We ran HSE06 hybrid DFT on K2MgH3F (#71) and found that its me* is 0.53 m0.
When bromine on the tellurium site (Br_{Te}) (3-fold site) in hexagonal Sb2Te (1 in 12) is calculated with r2SCAN meta-GGA, the DOS within ~0.4 eV of EF is 0.288 states/eV per atom.
We ran PET-OMat-S (machine-learned potential) on Ta5Fe (#12) and found that its G_VRH is 51.30 GPa, its Young's modulus E in the Hill approximation is 141.4 GPa, its Poisson's ratio (Voigt–Reuss–Hill average) is 0.378, its speed of sound (longitudinal, polycrystalline) is 4.088 km/s, its transverse wave speed cT in a polycrystalline solid is 1.811 km/s and its Debye temperature from elastic constants is 236.7 K.
We ran GGA-PBEsol on Cd substituting for Al in LuAlB2O6 (R-3) (1 in 4) and found that its substitutional energy is 7.22 eV.
When yttrium on the ruthenium site (Y_{Ru}) in Ru2B3 (#194) (6.25% Y) is calculated with r2SCAN meta-GGA, the cell parameter a is 2.922 angstrom, the lattice parameter c is 13.05 angstrom, the mean distance between the dopant and its 7 nearest neighbours is 2.402 angstrom and the atomic volume change ΔΩ/Ω0 is 2.995 %.
When titanium on the yttrium site (Ti_{Y}) in YRuCu (#12) (1 in 12) is calculated with BEEF-vdW (remark: doubtful: it includes the strain energy of another functional's geometry), the substitutional energy is 0.90 eV.
When the (100) surface of BaCa2Au2 (#139) (7.2 Å film) is calculated with HSE06 hybrid DFT, the electron work function is 2.77 eV.
When HfSn3O8 (#3) is calculated with GGA-PBEsol, the directionally averaged hole effective mass (harmonic mean) is 2.408 m0 and the E_mix (ref. SnO2 and HfO2, both Pbcn) is 9.401 meV atom⁻¹.